First-principles data

Formula; Space group; Method; Volume [A^3/atom]
Ba3RhZn3; C2/m; r²SCAN; 30